First-principles data

rhombohedral PbS₂Zn in R-3m | HSE06 hybrid DFT | mass density: 6.637 g cm⁻³ | average nearest-neighbor distance: 2.689 angstrom | lattice parameter a: 3.873 angstrom | cell length c: 19.45 angstrom | mean distance between the zinc site and the 6 closest atoms: 2.606 angstrom
orthorhombic Ga₅Hf in Cmmm | r2SCAN meta-GGA | mass density: 8.524 g cm⁻³ | average nearest-neighbor distance: 2.782 angstrom | lattice parameter a: 3.985 angstrom | b-axis length: 13.33 angstrom | cell length c: 3.867 angstrom | mean distance between the gallium site and the 12 closest atoms: 2.907 angstrom
BaRaSe2 in P4/mmm, 1 + 1 superlattice | r2SCAN meta-GGA | mass density: 5.623 g cm⁻³ | average nearest-neighbor distance: 3.376 angstrom | lattice parameter a: 4.775 angstrom | cell length c: 6.753 angstrom | mean bond length at the Ra site for 6-fold coordination: 3.376 angstrom | mean bond length at the Ba site for 6-fold coordination: 3.376 angstrom
hexagonal C₂PV₄Zn in P-6m2 | r2SCAN meta-GGA | mass density: 5.867 g cm⁻³ | average nearest-neighbor distance: 2.157 angstrom | lattice parameter a: 2.995 angstrom | cell length c: 11.81 angstrom | mean distance between the zinc site and the 12 closest atoms: 2.865 angstrom
tetragonal Au₂CdS₄Sn in I-42m | r2SCAN meta-GGA | mass density: 6.472 g cm⁻³ | average nearest-neighbor distance: 2.474 angstrom | lattice parameter a: 5.789 angstrom | cell length c: 11.54 angstrom | mean distance between the gold site and the 4 closest atoms: 2.503 angstrom
cubic Cu₃IrY₄ in Im-3m | GGA-PBEsol | mass density: 7.737 g cm⁻³ | average nearest-neighbor distance: 2.952 angstrom | lattice parameter a: 6.818 angstrom | mean bond length at the Ir site for 8-fold coordination: 2.952 angstrom | mean bond length at the Cu site for 8-fold coordination: 2.952 angstrom
Ag2FeVS4 in Amm2 | GGA-PBEsol (remark: not the ground state) | mass density: 4.715 g cm⁻³ | average nearest-neighbor distance: 2.283 angstrom | lattice parameter a: 7.482 angstrom | b-axis length: 7.461 angstrom | cell length c: 11.38 angstrom | mean distance between the vanadium site and the 4 closest atoms: 2.217 angstrom
Ba2Al3Ag in R-3m | r2SCAN meta-GGA | mass density: 4.976 g cm⁻³ | average nearest-neighbor distance: 3.160 angstrom | lattice parameter a: 5.945 angstrom | cell length c: 15.16 angstrom | mean distance between the aluminum site and the 6 closest atoms: 3.000 angstrom
tetragonal HfOSc₂Ta in P4/mmm | r2SCAN meta-GGA | mass density: 8.983 g cm⁻³ | average nearest-neighbor distance: 2.376 angstrom | lattice parameter a: 4.356 angstrom | mean distance between the tantalum site and the 12 closest atoms: 3.122 angstrom
rhombohedral Hf₂O₆PbSn in R3m | r2SCAN meta-GGA | mass density: 8.973 g cm⁻³ | average nearest-neighbor distance: 2.083 angstrom | lattice parameter a: 5.862 angstrom | cell length c: 14.53 angstrom | mean bond length at the Pb site for 6-fold coordination: 2.711 angstrom | mean bond length at the Sn site for 6-fold coordination: 2.632 angstrom
tetragonal Mo₃NbV₈ in P-4m2 | r2SCAN meta-GGA | mass density: 7.582 g cm⁻³ | average nearest-neighbor distance: 2.609 angstrom | lattice parameter a: 4.962 angstrom | cell length c: 7.012 angstrom | mean bond length at the Nb site for 16-fold coordination: 2.949 angstrom | mean bond length at the Mo site for 16-fold coordination: 2.938 angstrom
hexagonal Rh₅Ta in P-62m | r2SCAN meta-GGA | mass density: 13.50 g cm⁻³ | average nearest-neighbor distance: 2.690 angstrom | lattice parameter a: 4.761 angstrom | cell length c: 4.359 angstrom | mean distance between the rhodium site and the 12 closest atoms: 2.720 angstrom